First-principles data

[vdW-DF-cx] GeTe, 2D form: ionisation energy = 4.38 eV